Computed values

reaction Al(N(CH3)2)(CH3)2* → Al(N(CH3)2)(CH3)* + CH3* on Mo(111) / harmonic transition-state theory on r2SCAN+rVV10//rev-vdW-DF2 (remark: the same calculation in rev-vdW-DF2 missed its lab check on barriers; the saddle has no imaginary mode on a rigid slab) / decadic logarithm of the forward rate coefficient in s⁻¹ at 200 °C: 7.6 / decadic logarithm of the forward rate coefficient in s⁻¹ at 300 °C: 8.5 / decadic logarithm of the forward rate coefficient in s⁻¹ at 400 °C: 9.0 / log10 of the reverse rate coefficient in s⁻¹ per surface site at 300 °C, for unit coverages of the reacting species: 8.4 / log10 of the reactive sticking coefficient at 300 °C: 0.0
WOF4* + SiH3* → WOF3* + SiH3F* on W(110) / harmonic transition-state theory on rev-vdW-DF2 (remark: this method missed its lab check on barriers) / 200 °C forward rate constant per site at unit coverages, log10(k/s⁻¹): 7.3 / 300 °C forward rate constant per site at unit coverages, log10(k/s⁻¹): 8.3 / 400 °C forward rate constant per site at unit coverages, log10(k/s⁻¹): 9.1 / log10 of the reverse rate coefficient in s⁻¹ per surface site at 300 °C, for unit coverages of the reacting species: -1.1
the reaction CHCO* → CH* + CO* on Ru(0001) / harmonic transition-state theory on r2SCAN+rVV10//rev-vdW-DF2 (remark: the same calculation in rev-vdW-DF2 missed its lab check on barriers) / decadic logarithm of the forward rate coefficient in s⁻¹ at 200 °C: 9.3 / decadic logarithm of the forward rate coefficient in s⁻¹ at 300 °C: 10.1 / decadic logarithm of the forward rate coefficient in s⁻¹ at 400 °C: 10.6 / log10 of the reverse rate coefficient in s⁻¹ per surface site at 300 °C, for unit coverages of the reacting species: 0.7
step from cyclo[CCCH2CH2CCHCHCH2]* and O* (initial state) to cyclo[CCCH2CHCCHCHCH2]* and OH* (final state) on the Rh(211) facet / harmonic transition-state theory on r2SCAN+rVV10//rev-vdW-DF2 (remark: the same calculation in rev-vdW-DF2 missed its lab check on barriers; the slab's lower magnetic state isn't used) / 200 °C forward rate constant per site at unit coverages, log10(k/s⁻¹): 0.4 / 300 °C forward rate constant per site at unit coverages, log10(k/s⁻¹): 2.6 / 400 °C forward rate constant per site at unit coverages, log10(k/s⁻¹): 4.2 / log10 of the reverse rate coefficient in s⁻¹ per surface site at 300 °C, for unit coverages of the reacting species: -0.7
*CH2C(O)CH2O + *O → *CH2C(O)CHO + *OH on Cu(111) / harmonic transition-state theory on RPBE//rev-vdW-DF2 / 200 °C forward rate constant per site at unit coverages, log10(k/s⁻¹): 3.3 / 300 °C forward rate constant per site at unit coverages, log10(k/s⁻¹): 5.0 / 400 °C forward rate constant per site at unit coverages, log10(k/s⁻¹): 6.2 / log10 of the reverse rate coefficient in s⁻¹ per surface site at 300 °C, for unit coverages of the reacting species: -1.1
the reaction CCC* → C2* + C* on Co/Si-terminated CoSi(100) / harmonic transition-state theory on r2SCAN+rVV10//rev-vdW-DF2 (remark: the same calculation in rev-vdW-DF2 missed its lab check on barriers; the slab's lower magnetic state isn't used) / decadic logarithm of the forward rate coefficient in s⁻¹ at 200 °C: 0.0 / decadic logarithm of the forward rate coefficient in s⁻¹ at 300 °C: 2.3 / decadic logarithm of the forward rate coefficient in s⁻¹ at 400 °C: 3.9
scission of SiF3I* into SiF2I* and F* on the (011) face of PtSi terminated by Si (axes b < a < c) / harmonic transition-state theory on optB88-vdW//rev-vdW-DF2 (remark: the same calculation in rev-vdW-DF2 missed its lab check on barriers; further bonds break past the saddle) / decadic logarithm of the forward rate coefficient in s⁻¹ at 200 °C: 4.5 / decadic logarithm of the forward rate coefficient in s⁻¹ at 300 °C: 5.9 / decadic logarithm of the forward rate coefficient in s⁻¹ at 400 °C: 7.0 / log10 of the reverse rate coefficient in s⁻¹ per surface site at 300 °C, for unit coverages of the reacting species: -3.9 / log10 of the reactive sticking coefficient at 300 °C: -6.7
CHCCHCHC* → CCHCHC* + CH* on Co(0001) / harmonic transition-state theory on rev-vdW-DF2 (remark: this method missed its lab check on barriers) / decadic logarithm of the forward rate coefficient in s⁻¹ at 200 °C: 1.6 / decadic logarithm of the forward rate coefficient in s⁻¹ at 300 °C: 3.6 / decadic logarithm of the forward rate coefficient in s⁻¹ at 400 °C: 5.0 / log10 of the reverse rate coefficient in s⁻¹ per surface site at 300 °C, for unit coverages of the reacting species: 6.6
elementary step Al(N(CH3)3)(ads) → Al(ads) + N(CH3)3(ads) on the mixed Al/Co-terminated CoAl(110) surface / harmonic transition-state theory on rev-vdW-DF2 (remark: this method missed its lab check on barriers) / decadic logarithm of the forward rate coefficient in s⁻¹ at 200 °C: 2.9 / decadic logarithm of the forward rate coefficient in s⁻¹ at 300 °C: 4.7 / decadic logarithm of the forward rate coefficient in s⁻¹ at 400 °C: 6.0 / log10 of the reverse rate coefficient in s⁻¹ per surface site at 300 °C, for unit coverages of the reacting species: 9.5
the reaction SiF* → F* + Si* on Si-terminated C54-TiSi2(111) / harmonic transition-state theory on r2SCAN+rVV10//rev-vdW-DF2 (remark: the same calculation in rev-vdW-DF2 missed its lab check on barriers; the surface itself rearranges) / decadic logarithm of the forward rate coefficient in s⁻¹ at 200 °C: 2.0 / decadic logarithm of the forward rate coefficient in s⁻¹ at 300 °C: 3.9 / decadic logarithm of the forward rate coefficient in s⁻¹ at 400 °C: 5.2 / log10 of the reverse rate coefficient in s⁻¹ per surface site at 300 °C, for unit coverages of the reacting species: 4.4
step CpTiCl3 + Al(CH3)2Cl -> CpTiCl2 + Al(CH3)2Cl2 (all species adsorbed) on Al-terminated gamma-TiAl(110) / harmonic transition-state theory on RPBE//rev-vdW-DF2 (remark: may include the slab's own magnetism; the program warned about an electronic state; a lower minimum lies just before the saddle; only an estimate, as no saddle converged; further bonds break past the saddle) / 200 °C forward rate constant per site at unit coverages, log10(k/s⁻¹): 1.7 / 300 °C forward rate constant per site at unit coverages, log10(k/s⁻¹): 3.3 / 400 °C forward rate constant per site at unit coverages, log10(k/s⁻¹): 4.5
reaction Si2* → 2 Si* on Al-terminated θ-CuAl2(001) / harmonic transition-state theory on optB88-vdW//rev-vdW-DF2 (remark: the same calculation in rev-vdW-DF2 missed its lab check on barriers; an earlier saddle may be higher; no saddle was found on the path) / decadic logarithm of the forward rate coefficient in s⁻¹ at 200 °C: 11.8 / decadic logarithm of the forward rate coefficient in s⁻¹ at 300 °C: 12.1 / decadic logarithm of the forward rate coefficient in s⁻¹ at 400 °C: 12.4 / log10 of the reverse rate coefficient in s⁻¹ per surface site at 300 °C, for unit coverages of the reacting species: 6.7